Computed values

clean cobalt (0001) surface, (dimethylamino)trimethylsilane adsorbed, in-plane cell area 0.84 nm² / RPBE//r²SCAN+rVV10 (remark: not checked against measurements) / molecular adsorption energy (negative if bound): 0.67 eV
amorphous TiO2 with an OH density of 4.1 per nm², holding the product of O-H* + MoOF4 → O-MoOF3* + HF, H2 adsorbed, in-plane cell area 1.46 nm² / r²SCAN+rVV10 (remark: not checked against measurements; one patch of a glass that a learned potential made; the reference surface relaxed to a lower form) / molecular adsorption energy (negative if bound): -0.15 eV
amorphous SiO2 with 4.1 OH/nm², (cyclopentadienyl)tris(dimethylamido)hafnium adsorbed on a full inhibitor layer of 1,2,4-triazole (bound by triazole + OH* → C2H2N3* + H2O; 3.4 per nm²), in-plane cell area 1.45 nm² / rev-vdW-DF2//r²SCAN+rVV10 (remark: not checked against measurements; one patch of a glass that a learned potential made; the slab has a lower form) / molecular adsorption energy (negative if bound): -0.78 eV
Si(110), with one H on each top Si atom, PH3 adsorbed, 1.25 nm² cell / optB88-vdW//r²SCAN+rVV10 (remark: not checked against measurements) / molecular adsorption energy (negative if bound): -0.21 eV
clean tungsten (110) surface, triethylaluminium adsorbed on a full inhibitor layer of aniline (bound by aniline → C6H6N* + ½ H2; 2.0 per nm²), in-plane cell area 1.48 nm² / rev-vdW-DF2//r²SCAN+rVV10 (remark: not checked against measurements; the inhibitors move aside, over an unknown barrier) / molecular adsorption energy (negative if bound): -1.79 eV
amorphous HfO2 with 6.7 OH per nm², FC6H4NH2 adsorbed, 1.19 nm² cell / rev-vdW-DF2//r²SCAN+rVV10 (remark: not checked against measurements; one patch of a glass that a learned potential made) / molecular adsorption energy (negative if bound): -1.19 eV
clean molybdenum (110) surface, MoO2Cl2 adsorbed on a full inhibitor layer of 1,2,4-triazole (bound by triazole → C2H3N3*; 2.6 per nm²), less one molecule per cell,, in-plane cell area 1.54 nm² / rev-vdW-DF2//r²SCAN+rVV10 (remark: not checked against measurements) / molecular adsorption energy (negative if bound): -4.64 eV
hydroxylated m-ZrO2(-111) with 4.5 × 10¹⁴ bridging OH/cm², tricarbonyl(trimethylenemethane)ruthenium adsorbed on a full inhibitor layer of butanethiol (bound by BuSH + OH* → C4H9S* + H2O; 3.0 per nm²), in-plane cell area 1.33 nm² / optB88-vdW//r²SCAN+rVV10 (remark: not checked against measurements; includes a rearrangement of the surface) / molecular adsorption energy (negative if bound): -0.95 eV
a-Si3N4 with 4.3 NH2/nm² and 4.3 NH/nm², bis(ethylcyclopentadienyl)ruthenium adsorbed on a full inhibitor layer of dichlorodimethylsilane (bound by SiMe2Cl2 + H* → SiC2H6Cl* + HCl; 2.6 per nm²), less one molecule per cell,, in-plane cell area 1.16 nm² / ωB97M-V//r²SCAN+rVV10 (remark: not checked against measurements; one patch of a glass that a learned potential made; the slab has a lower form) / molecular adsorption energy (negative if bound): -1.08 eV
amorphous Al2O3 with 7.2 OH/nm², trimethylgallium adsorbed on a full inhibitor layer of aniline (bound by aniline + OH* → C6H6N* + H2O; 4.5 per nm²), in-plane cell area 1.11 nm² / rev-vdW-DF2//r²SCAN+rVV10 (remark: not checked against measurements; one patch of a glass that a learned potential made; the slab has a lower form) / molecular adsorption energy (negative if bound): -0.35 eV
clean TiN (100) facet, MoO2Cl2 adsorbed on a full inhibitor layer of thiophene (bound by thiophene → C4H3S* + ½ H2; 3.9 per nm²), in-plane cell area 1.78 nm² / rev-vdW-DF2//r²SCAN+rVV10 (remark: not checked against measurements; its electronic state is in doubt) / molecular adsorption energy (negative if bound): -1.33 eV
bare Ru(0001), tetrakis(dimethylamido)hafnium adsorbed on a full inhibitor layer of ethanol (bound by EtOH → C2H5O* + ½ H2; 5.7 per nm²), 1.57 nm² cell / optB88-vdW//r²SCAN+rVV10 (remark: not checked against measurements) / molecular adsorption energy (negative if bound): -0.82 eV
clean copper (111) surface, tetrakis(tert-butoxo)hafnium adsorbed on a full inhibitor layer of ethanol (bound by EtOH → C2H5O* + ½ H2; 4.7 per nm²), less one molecule per cell,, in-plane cell area 1.48 nm² / optB88-vdW//r²SCAN+rVV10 (remark: not checked against measurements) / molecular adsorption energy (negative if bound): -1.24 eV
wurtzite CoO(0001) with 5.7 bridging OH per nm² (a model of native cobalt oxide), MoOF4 adsorbed, in-plane cell area 1.40 nm² / HSE06-D3(BJ)//r²SCAN+rVV10 (remark: not checked against measurements; includes a rearrangement of the surface) / molecular adsorption energy (negative if bound): -2.83 eV
bare C54 TiSi2(001) surface, Hf(NO3)4 adsorbed, in-plane cell area 1.57 nm² / r²SCAN+rVV10 (remark: not checked against measurements; a lower, reacted state exists; a structure isn't fully relaxed; includes a rearrangement of the surface; the slab has a lower form) / molecular adsorption energy (negative if bound): -3.87 eV
amorphous Ta2O5 with 4.7 OH per nm², tricarbonyl(2,3-dimethylbutadiene)ruthenium adsorbed, 1.27 nm² cell / HSE06-D3(BJ)//r²SCAN+rVV10 (remark: not checked against measurements; one patch of a glass that a learned potential made; the slab has a lower form) / molecular adsorption energy (negative if bound): -1.34 eV
Cu2O(100) with 5.6×10¹⁴ cm⁻² bridging OH (copper native oxide model), (dimethylamino)trimethylsilane adsorbed, in-plane cell area 1.43 nm² / optB88-vdW//r²SCAN+rVV10 (remark: not checked against measurements) / molecular adsorption energy (negative if bound): -1.04 eV
clean platinum (111) surface, MoO2Cl2 adsorbed on a full inhibitor layer of bis(dimethylamino)dimethylsilane (bound by SiMe2(NMe2)2 → SiC6H17N2* + ½ H2; 1.2 per nm²), in-plane cell area 1.67 nm² / rev-vdW-DF2//r²SCAN+rVV10 (remark: not checked against measurements) / molecular adsorption energy (negative if bound): -1.28 eV